Crystal  Space group  System  Functional  Remark  Result
Cd3HgSe4  R-3m  -  DFT (PBEsol)  -  density of states within about 0.2 eV of the Fermi level 0.392 states/eV per atom
In2TeS  Pmn21, no. 31  -  DFT (PBE)  -  volume 31.1 Å³/atom
WMoO6  Pmm2  -1.5% biaxial strain in the (001) plane  DFT (PBEsol)  -  lattice constant a 3.713 Å; lattice constant b 7.386 Å; lattice constant c 4.004 Å; density 5.682 g/cm³; mean distance to the nearest neighbour 1.805 Å; shortest distance from W to its first shell of neighbours 1.758 Å
Cd2PI  P3m1  -  rSCAN  -  calculated smallest direct gap 0.294 eV
LiInO2  P63/mmc  -  r2SCAN meta-GGA  doubtful: it includes the strain energy of another functional's geometry  formation energy -1.86 eV/atom
nickeline (NiAs)  -  pressurized to 5 GPa  DFT (PBEsol)  without LO-TO splitting  highest zone-center phonon frequency 324 cm-1
Ni8GeSi7  Pm  +2% biaxial strain in the (100) plane  GFN1-xTB (tight binding)  doubtful: it relaxed to a cell whose proportions differ from the given one's by over 8%  energy relative to the unstrained cell 3.101 meV/atom; mean in-plane stress, positive in tension 2.083 GPa
HgCdSe2  P3m1, no. 156  uniaxial strain ε = +2.4% along [1-100]  Stillinger-Weber (force field)  without LO-TO splitting  highest zone-center phonon frequency 247 cm-1
ZnTiTe4  P2/m, no. 10  -  rVV10  -  density of states within about 0.4 eV of the Fermi level 0.519 states/eV per atom
TiZrPb2O6  R3m, no. 160  -  r2SCAN meta-GGA  -  density 7.970 g/cm³; mean distance to the nearest neighbour 2.061 Å; lattice constant a 5.737 Å; lattice constant c 14.24 Å; mean distance from the Zr site to its 6 nearest neighbours 2.110 Å
Al2Y5LaO12  Cm, no. 8  [001]–[010] shear strain: +1.12%  PET-MAD-S 1.6 (machine-learned potential)  -  energy relative to the unstrained cell 0.295 meV/atom; shear stress 0.632 GPa
CaCdLi10  P6/mmm  -  DFT-LDA  -  volume 19.8 Å³/atom